DFT results

When the etch step (*N)2SiF2 + HF(g) + H2O(g) → (*N)SiF3 + *NH + H2O(g) (HF breaking the Si-N back bond, with H2O as the proton's relay; once the site has reacted with 1 HF) on a-Si₃N₄ with coverages of 4.3 nm⁻² for F and 4.3 nm⁻² for NH (at the Si atom initially bonded to two F (1.58, 1.58 Å) and two N (1.72, 1.74 Å), 1.72 Å bond cleaved, 1.16 nm² surface cell) is calculated with r2SCAN+rVV10 (remark: not checked against measurements; one patch of a glass that a learned potential made; one site of one small amorphous model; the surface is metastable, as it has a lower form), the E_coads (both molecules before reaction, negative when bound) is -1.21 eV and the reaction energy E_rxn (separated reactants to separated products, best of the sites sampled) is -1.49 eV. We ran HSE06-D3(BJ)//r2SCAN+rVV10 on the etch step (*Ge)2(*GeH)GeH + CF3(g) → (*Ge)2(*GeH)Ge• + CHF3(g) (CF3• taking H) on H-terminated Ge(100)-(2×1) (one H per dimer atom) (cell area 1.28 nm²) (remark: this method missed its lab check on barriers; no saddle was found; semilocal DFT tends to lower or remove radicals' barriers) and found that its largest forward energy span between any two states of the reaction profile, including desorption is 0.18 eV. We ran optB86b-vdW on an antiparallel bilayer of ZrS2 on GaSe in AbbA AcB stacking (sites lettered from the bottom, anions in capitals, strained to a common lattice) (remark: not checked against measurements; sensitive to the choice of valence shells) and found that its total energy relative to the AbbA BaC-stacked bilayer is 58.41 meV per unit cell and its vertical distance between the nearest atomic planes of adjacent layers is 3.631 Å. We ran one-shot HSE06 on r2SCAN+rVV10 orbitals and geometries on an unsupported (010) nanosheet comprising 6 cationic layers of orthorhombic Pca21-Hf₀.₅Zr₀.₅O₂ (polar axis: c, cation order: alternating Hf/Zr planes, added O (as peroxide): 2 per face per 27 Å² cell) (remark: this method missed its lab check; the k-mesh can miss a band edge) and found that its mean bulk-based ionization potential (IP) of the top and bottom surfaces is 10.16 eV. When the aqueous conversion of [Co(C2O4)(H2O)4] (octahedral, quartet, ligand bound by 2 carboxyl O) to [Co(C2O4)(H2O)3] (trigonal bipyramidal, quartet, ligand bound by 2 carboxyl O) (balanced by liquid water; ligand, in any protonation state: oxalate) is calculated with PBE0-D3(BJ)/SMD//B3LYP-D4 with no outer waters (remark: not checked against measurements), the standard-state Gibbs free energy change (25 °C) is 18.7 kJ mol⁻¹. When a surface Ru atom (bonded to 9 Ru, and to N and Mo of the adsorbate; 0.2 Å above the adsorbate-free surface's top heavy atom; one of 3 alike) beside intact adsorbed Mo(NMe2)4 on Ru(0001) (clean surface) (adsorbed at a surface density of 0.99 × 10¹⁴ per cm²) is calculated with r2SCAN+rVV10, the d_min(Ru–Ru) is 2.65 Å, the longest Ru–Ru bond is 2.86 Å, the Ru(surface)-N(adsorbate) bond distance is 2.13 Å and the Ru(surface)-Mo(adsorbate) bond distance is 2.58 Å. We ran CCSD(T)//ωB97X-D3(BJ) on the gas-phase ion-pair formation e⁻ + GaH3(CO) → GaH3⁻ + CO⁺ + e⁻ (remark: not checked against measurements) and found that its thermochemical threshold at 0 K is 13.99 eV. When Si nitride Si-N scission by HF (Si(NH₂)₃-NHSiF₃ cluster, aqueous phase) (3 extra explicit H2O, [etchant] = 1 M, associative pathway) is calculated with ωB97M-V/SMD//B3LYP-D4 (remark: this method missed its lab check), the Gibbs free energy of the fourth transition state (Si-N bond cleavage) relative to the separated reactants at 25 °C is 13.5 kJ mol⁻¹ and the Gibbs energy ΔG of the post-reactive complex relative to the reactants at infinite separation (25 °C) is -70.4 kJ mol⁻¹. When SiMe3(NHSiMe3) adsorbed on amorphous Al2O3 with 7.2 OH per nm² (molecular adsorption, coverage 0.45 nm⁻²) is calculated with RPBE-D3//r2SCAN+rVV10 (remark: not checked against measurements; one small patch, and a learned potential made the glass; the surface is metastable, as it has a lower form), the E_ads (negative for stable adsorption) is -1.06 eV. We ran transition-state theory on optB88-vdW//r2SCAN+rVV10 on HfCl4 adsorbed on a full inhibitor layer of dichlorodimethylsilane (bound by SiMe2Cl2 + H* → SiC2H6Cl* + HCl; 2.8 per nm²), less one molecule per cell, on amorphous SiO₂ with 4.1×10¹⁴ OH/cm² (10 Pa gas pressure, 1.45 nm² cell) (remark: not checked against measurements; one patch of a glass that a learned potential made; the slab has a lower form; with estimated vibrations) and found that its base-10 logarithm of the equilibrium fractional coverage of the intact adsorbate at 250 °C, without reactions is -4.3. We ran r2SCAN ΔSCF on r2SCAN+rVV10 geometries on a Cl atom (bonded to Mo, and to Hf of the surface; Cl-Mo 2.77 Å, Cl-surface Hf 2.56 Å) of intact adsorbed MoOCl4 on hydroxylated monoclinic HfO₂ (1̄11) facet with 2.3 terminal OH and 2.3 μ-OH groups per nm² (adsorbed at a surface density of 0.76 × 10¹⁴ per cm²) (remark: not checked against measurements; partly dissociated, with a bond stretched by over 18%; a bond of the surface opens) and found that its ΔEB(Cl 2p3/2) relative to Mo-bonded Cl in MoOCl₄ gas is -2.40 eV, its Cl 2p3/2 initial-state shift vs. Mo-bound Cl in MoOCl₄(g) is -1.60 eV and its Cl 2p3/2 core-level shift minus its initial-state part, relative to Cl bonded to Mo in gas-phase MoOCl₄ is -0.80 eV. We ran scalar-relativistic PBE0 on an isolated neutral V–Tl atom pair (zero of energy at infinitely separated atoms, lowest electronic state obtained) (remark: not checked against measurements) and found that its interatomic potential at 0.3 Å is 10352.0 eV, its interatomic potential at 0.35 Å is 6909.8 eV, its interatomic potential at 0.4 Å is 4720.8 eV, its interatomic potential at 0.45 Å is 3331.0 eV, its interatomic potential at 0.5 Å is 2420.7 eV and its interatomic potential at 0.6 Å is 1341.1 eV. We ran optB88-vdW//rev-vdW-DF2 on scission of surface-bound SiFCH₃ into surface-bound CH₃ and SiF on Ir(111) (remark: the same calculation in rev-vdW-DF2 missed its lab check) and found that its intrinsic activation energy of the surface step, from the adsorbed reactant is 0.49 eV. We ran dielectric-dependent range-separated hybrid r2SCAN on Nb substituting for W adjacent to V_S in free-standing monolayer 2H-WS₂ (remark: a charge is only barely stable; such values missed their lab check) and found that its (+/0) charge transition level above the VBM is 0.07 eV, its (+/0) charge transition level below the CBM is 2.86 eV and its CTL (+1/0) w.r.t. vacuum is -6.36 eV. When an O atom (neighbours In at 2.05 Å (which has 5 O), In at 2.11 Å (4 O), In at 2.12 Å (6 O); 3.26 Å from the defect) at an O vacancy (charge +1; the missing O was bonded to 3 In and 1 Ga; nearest metals In at 1.8 Å, Ga at 2.0 Å, In at 2.5 Å, In at 2.6 Å and Zn at 3.2 Å) in low-density a-InGaZnO₄ model with ρ = 5.53 g·cm⁻³ is calculated with LAK on r2SCAN geometries (remark: a learned potential made the glass; this form is never the stable one in HSE06), the l = 0 component of the spin population in the atom's PAW augmentation sphere is 0.004 electrons and the α minus β p-electron population in the atom's PAW sphere is 0.057 electrons. When NO(ads) on IrAl(110), mixed Al–Ir termination (supercell area of 1.02 nm²) is calculated with rev-vdW-DF2 (remark: not checked against measurements), the adsorption energy per adsorbate averaged over the adlayer, 1.0 per square nanometre, negative if bound is -2.01 eV, the adsorption energy per adsorbate averaged over the adlayer, 3.9 per square nanometre, negative if bound is -1.84 eV, the adsorption energy per adsorbate averaged over the adlayer, 5.9 per square nanometre, negative if bound is -1.76 eV, the adsorption energy per adsorbate averaged over the adlayer, 7.8 per square nanometre, negative if bound is -1.71 eV, the adsorption energy per adsorbate averaged over the adlayer, 9.8 per square nanometre, negative if bound is -1.54 eV and the adsorption energy per adsorbate averaged over the adlayer, 11.7 per square nanometre, negative if bound is -1.45 eV. We ran B2GP-PLYP-D3(BJ)//ωB97X-D3(BJ) on gaseous SeOF3 (name: trifluorooxoselenium) (remark: not checked against measurements) and found that its vertical ionization potential is 12.08 eV, its adiabatic IP is 10.23 eV, its VEA is 4.07 eV and its VDE (anion) is 6.04 eV. We ran r²SCAN on interstitial Br (Brᵢ) diffusion in zinc-blende SiGe (F4̄3m, #216) (an ordered alloy, path: the lowest for long-range travel, charge -1) (remark: a rival form or path lies close; not checked against measurements) and found that its lowest eigenvalue of the saddle-point elastic dipole tensor relative to the orientation-averaged ground state (positive for lattice expansion) is -7.2 eV, its second-largest eigenvalue of the migration dipole tensor P_sad − ⟨Pgs⟩, ground state averaged over its orientations, positive sign for dilation is 1.1 eV and its largest principal value of the saddle-point elastic dipole tensor relative to the orientationally averaged ground-state dipole tensor (positive for lattice expansion) is 9.3 eV. When an isolated pair of neutral Na and Tc atoms (lowest electronic state found, spin-unrestricted) is calculated with scalar-relativistic r2SCAN, the ⟨S^2⟩ at 1.8 Å separation is 6.15, the ⟨S^2⟩ at 2 Å separation is 6.17, the ⟨S^2⟩ at 2.2 Å separation is 6.18 and the ⟨S^2⟩ at 2.4 Å separation is 6.20. We ran optB88-vdW//rev-vdW-DF2 on H loss from adsorbed Mo(NH)(OH) to give Mo(OH)N* and H* on β-Mo₂N(001) with Mo/N termination (remark: the same calculation in rev-vdW-DF2 missed its lab check) and found that its intrinsic activation energy of the surface step, from the adsorbed reactant is 1.28 eV. When the oxidative addition reaction Co(CO)₂(NO) + HI → CoHI(CO)₂(NO) in the gas phase is calculated with collision-limit rate theory on PW6B95-D3(BJ)//ωB97X-D3(BJ) (remark: the same calculation in ωB97M-V missed its lab check on rates; no saddle was found, and the real rate may be far lower; spin-contaminated; one step's saddle wasn't found in DFT; may be far slower at low pressure; the path may end in a higher isomer of the product), the log10 of an upper limit on the rate constant (cm³ molecule⁻¹ s⁻¹) at 100 °C in the high-pressure limit is -9.6, the log10 of an upper limit on the rate constant (cm³ molecule⁻¹ s⁻¹) at 200 °C in the high-pressure limit is -9.5, the log10 of an upper limit on the rate constant (cm³ molecule⁻¹ s⁻¹) at 300 °C in the high-pressure limit is -9.6 and the log10 of an upper limit on the rate constant (cm³ molecule⁻¹ s⁻¹) at 400 °C in the high-pressure limit is -9.9. When the band of the bend of SiH bonded to three Si (4 modes per cell) at the reacting site before the step SiH2Cl2(g) → SiHCl2* + H* (at two neighbouring top atoms (bare Si and bare Si)) on otherwise H-passivated (111) surface of Si (1.2 nm² surface cell) is calculated with r2SCAN+rVV10 (remark: not checked against measurements; this method's intensities are noisy on Si and Ge, and weak ones by twofold or more), the infrared intensity I⊥ (per cell, field perpendicular to the surface plane) is 0.3 km/mol. We ran ωB97M-V//ωB97X-D3(BJ) on gaseous SiH3CHSiH2CH3 (remark: not checked against measurements) and found that its adiabatic ionization energy (rearranged cation) is 5.89 eV. When rutile TiO2 ((100) film strained 50% of the way to the lattice of SnO2, space group Pnn2, the ideal rutile cell's axes, single domain at 0 K and fixed strain) is calculated with LDA (remark: the same calculation in r2SCAN+rVV10 missed its lab check; the cell is polar, so this may be a frozen ferroelectric's response; undoped rutile TiO2 comes out much too soft), the large-signal εr (E ⊥ film plane, ±1 MV/cm) is 95.6, the out-of-plane ΔP at 1 MV/cm is 8.37 μC/cm² and the out-of-plane energy storage density at 1 MV/cm is 4.21 J/cm³. When Al at the grain boundary of a Σ3 (110) twist bicrystal of bcc Mo (solute in place of Mo, solute density per area 4.75 nm⁻²) is calculated with r2SCAN + Landauer transport (remark: this method missed its lab check on pure metals' clean boundaries; the solute hardly binds there; the solute's site lies off the boundary plane; may not be converged), the additional specific resistance due to the solute is 0.384 fΩ m², the ASR (area-specific resistance) is 1.14 fΩ m², the R̄ is 57.0 % and the G/A (Landauer) is 0.4980 ×10¹⁵ S/m². When the activated complex for hydrogen diffusion into the (111) face of aluminum (H areal density 2.0 nm⁻², path endpoints: lowest-energy sites on the surface and up to 2.15 Å below it) is calculated with rev-vdW-DF2, the maximum host-atom displacement is 0.17 Å and the lattice distortion energy of the host is 0.09 eV. We ran B2GP-PLYP-D3(BJ)//ωB97X-D3(BJ) on the gas-phase dissociative ionization e⁻ + RuF2Cl2 → RuF2Cl⁺ + Cl + 2 e⁻ (remark: not checked against measurements; a ground state's spin is unsure) and found that its thermochemical threshold at 0 K is 12.34 eV. When the gas-phase dissociative ionization e⁻ + IrCp(CO)(NH3) → IrCp(NH3)⁺ + CO + 2 e⁻ is calculated with r2SCAN-D4//ωB97X-D3(BJ) (remark: not checked against measurements), the thermochemical threshold at 0 K is 8.86 eV. When substitutional N on the O site in magnesia (MgO) (charge +2, spin 1/2, about C2v symmetry, nucleus: N with 1 O at 1.46 Å and 4 Mg at 1.98 to 2.33 Å, part of the defect and with the most spin) is calculated with PBEsol on HSE06 geometries (remark: this charge is never the stable one), the isotropic hyperfine parameter A_iso of ¹⁴N is 15.3 MHz, the ¹⁴N dipolar HFCC A_dip (A∥ = A_iso + 2A_dip) is 33.0 MHz, the CQ(¹⁴N) is -8.13 MHz and the Voronoi spin population of the atom is 0.638 electrons. We ran r2SCAN on r2SCAN+rVV10 geometries on a C atom (in C5H7O2; bonded to O and 2 C; one of 2 alike) of reacted acetylacetone (enol) (split into C5H7O2 (on Zr) and H (on O)) on bare monoclinic-phase ZrO₂ (1̄11) substrate (adsorbed at a surface density of 0.75 × 10¹⁴ per cm²) (remark: other products may be lower) and found that its ground-state QTAIM charge of C is 0.71 e, its Bader atomic charge q(C) in the core-hole final state, hole charge counted is -0.36 e, its adsorbate's uptake of Bader electrons in response to core ionisation (overstates the charge transfer) is 0.20 and its spread of initial-state C 1s binding-energy shifts over like sites (maximum minus minimum) is 0.08 eV. We ran B2GP-PLYP-D3(BJ)//ωB97X-D3(BJ) on the gas-phase ion-pair formation e⁻ + ZnMe(iBu) → Zn(iBu)⁺ + CH3⁻ + e⁻ (remark: not checked against measurements) and found that its thermochemical threshold at 0 K is 9.76 eV. When the initial uptake of tricarbonyl(2,3-dimethylbutadiene)ruthenium after the inhibitor butanal (100 Pa; a layer with a one-molecule gap in each cell wherever it stays) on bare TiN(100) versus amorphous Si3N4 with 4.3 NH2 and 4.3 NH per nm² (precursor at 10 Pa) is calculated with transition-state theory on optB88-vdW//r2SCAN+rVV10 (no better than guessing on published processes) (remark: r2SCAN+rVV10 missed its lab check on sticking probabilities; first steps on ideal surfaces, not a film's selectivity; one patch of a glass that a learned potential made; the limits are for a further step that takes 1 s or no time; the slab has a lower form; this approach missed its lab check on selectivity; uptake on TiN(100) is rough), the lower limit of the base-10 logarithm of the rate of uptake on TiN(100) relative to that on Si₃N₄ at 150 °C is -19.2, the lower limit of the base-10 logarithm of the rate of uptake on TiN(100) relative to that on Si₃N₄ at 250 °C is -18.6, the lower limit of the base-10 logarithm of the rate of uptake on TiN(100) relative to that on Si₃N₄ at 350 °C is -18.2, the upper bound on log10(r_TiN(100)/r_Si₃N₄) at 150 °C is -9.6, the upper bound on log10(r_TiN(100)/r_Si₃N₄) at 250 °C is -8.2 and the upper bound on log10(r_TiN(100)/r_Si₃N₄) at 350 °C is -7.3.